Computed values

With PET-OMat-S (machine-learned potential), we obtain for a neutral antimony antisite on the indium site (SbIn) in In2Ti5Sb (I4/mmm, No. 139) (32-atom cell, chemical potentials of the pure elements) a formation enthalpy of -0.07 eV.